Calculated properties

tetragonal Mg2Rh (I4/mmm), helium at an interstitial site
functional: r2SCAN
change in total magnetization of the cell upon insertion of one He atom: 0.00 μB